Calculated properties

At the PBEsol level, P substituting for O (site 1 of 3) in a sheet of MoO3 (4.17% P) shows a height between the outermost atoms of 6.707 Å, a mean distance from the doped site to its nearest neighbour of 2.216 Å and a change in area per atom of 0.375 %. At the PBE level, Al1 O3 Sc1 (space group R3c, rhombohedral) shows a lowest optical phonon at the zone centre (negative if imaginary) of 227.7 cm⁻¹. According to LAK, Ag1 Au1 Pt2 (space group P2/m, monoclinic) has a density of states within about 0.4 eV of the Fermi level of 0.449 states/eV per atom. According to PET-OMat-S (machine-learned potential), Cu2 Pd1 Zr1 (space group P4/mmm, tetragonal) (remark: doubtful: the cell and its end members may not have kept one structure) has an energy of mixing from CuZr and CuPd in the Pm-3m structure of -2.879 meV/atom. At the PBEsol level, a neutral native F interstitial in Co1 F2 (space group P4$_2$/mnm, tetragonal) (supercell of 24 atoms) shows a net spin moment of the cell of 25 μB and a largest spin moment on one atom of 2.756 μB. At the PBE level, the (11$\bar{2}$0) surface of Cd1 Mg1 O4 Zn2 (space group P3m1, trigonal) (8.4 Å slab) shows a mean distance to the nearest neighbour of 1.979 Å, a distance between the film's outermost nuclei of 7.399 Å and a shortest distance between two atoms of 1.886 Å. At the PBEsol level, MgCo6Si4Ge2 (space group P3m1) shows a volume of 11.9 Å³/atom. According to r2SCAN, a neutral N vacancy in zinc-blende ScN (space group F-43m) (32-atom cell, N-rich) has a defect formation energy of 4.74 eV.